The (010) facet of YHOS in P2_1/m (3.9 Å thick layer) was studied in SCAN+rVV10, where its computed band gap equals 3.52 eV.
LaCuS2 in R-3m was studied in GW (G0W0@r2SCAN), where its computed band gap equals 3.16 eV.
Within hybrid DFT (HSE06), the (001) surface of Y2Ge3 in Immm (12.5 Å film) is found to have a computed band gap of 0.00 eV.
Within PBEsol+DMFT, V2FeCoPtNi3 in Imm2 is found to have a computed band gap of 0.00 eV.